{"formula": "a-InGaZnO4 (low density, 5.24 g/cc)", "case": "O atom (bonded to 1 Ga and 2 Zn at 1.83 to 2.01 Å), defect-free, quenched sample 5", "xc": "DFT (r2SCAN)", "remark": "such values missed their lab check; a learned potential made the glass", "C_Q(¹⁷O) [MHz]": -4.58, "EFG tensor asymmetry": 0.80}